First-principles data

We ran HISS on a (010)-oriented surface of TiNi2CuAl2 (space group No. 38) (8.5 Å thick film) and found that its work function Φ is 4.58 eV. When the (001) surface of TiVSi4 (space group C2/m) (21.2 Å film) is calculated with r2SCAN, the work function Φ is 4.34 eV. We ran SCAN+rVV10 on the (100) surface of TaAu5 (space group C2/m) (11.9 Å film) and found that its work function Φ is 4.73 eV. When a (11-20)-oriented surface of YNi2CuGa4 (space group No. 166) (10.1 Å thick film) is calculated with r2SCAN, the work function Φ is 4.29 eV. We ran r2SCAN on a (311)-oriented surface of L12 FePd3 (6.9 Å thick film) and found that its work function Φ is 4.64 eV. We ran r2SCAN on a (100)-oriented surface of CrAs2 (space group No. 12) (15.3 Å thick film) (remark: doubtful) and found that its work function Φ is 4.68 eV. We ran HISS on a (110)-oriented surface of MgHfZrPd (space group No. 99) (11.5 Å thick film) and found that its work function Φ is 3.94 eV. We ran HSEsol on a (10-10)-oriented slab of RuB (approx. thickness 12 Å, Ga instead of the outermost B) (remark: doubtful) and found that its work function Φ is 4.23 eV. When the (001) surface of CuSn2 (space group Pnma) (11.7 Å film) is calculated with HISS+SOC, the work function Φ is 4.70 eV. We ran r2SCAN on a (10-10)-oriented slab of ZrAuIn (approximately 12 Å thick, indexed in the ordered unit cell, with Ag on the outermost Au sites) and found that its work function Φ is 3.92 eV. When a (010)-oriented surface of MnNi5 (space group No. 65) (5.2 Å thick film) is calculated with HSEsol (remark: doubtful), the work function Φ is 4.28 eV. When the (10-10) surface of Au5Al (space group P-62m) (17.2 Å film) is calculated with HSE06, the work function Φ is 4.75 eV. We ran r²SCAN+SOC on the (10-10) surface of Mg3RhAl3Si2 (space group P-62m) (17.4 Å film) and found that its work function Φ is 3.96 eV. We ran PBEsol on a (11-20)-oriented surface of Hf2AlN MAX phase (7.9 Å thick film) and found that its work function Φ is 3.38 eV. We ran PBEsol on a (311)-oriented surface of L12 MnNi3 (space group No. 221) (4.2 Å thick film) and found that its work function Φ is 4.77 eV. We ran HSE06 on a (010)-oriented surface of SrMg5In2 (space group No. 71) (8.7 Å thick film) and found that its work function Φ is 3.43 eV. We ran r2SCAN on a (001)-oriented slab of Au4Cu2Zn3 (approximately 12 Å thick, indexed in the ordered unit cell, with Cd on the outermost Au sites) and found that its work function Φ is 4.20 eV. When a (11-20)-oriented surface of ErCuGe (space group No. 186) (4.2 Å thick film) is calculated with PBEsol, the work function Φ is 3.53 eV. When a (001)-oriented surface of Ni3P (space group No. 63) (16.4 Å thick film) is calculated with r²SCAN+rVV10, the work function Φ is 4.15 eV. We ran LDA on a (001)-oriented surface of CoPt2 (space group No. 63) (7.6 Å thick film) and found that its work function Φ is 5.40 eV. When a (110)-oriented surface of MgZrRhIn (space group No. 216) (9.3 Å thick film) is calculated with r²SCAN+SOC, the work function Φ is 3.78 eV. When a (100)-oriented surface of orthorhombic WP2 (4.7 Å thick film) is calculated with r2SCAN, the work function Φ is 4.62 eV. When a (110)-oriented surface of Ag3Al7 (space group No. 12) (5.8 Å thick film) is calculated with vdW-DF-C09, the work function Φ is 3.99 eV. When the (110) surface of MoCoSi (space group F-43m) (5.8 Å film) is calculated with LDA, the work function Φ is 4.77 eV.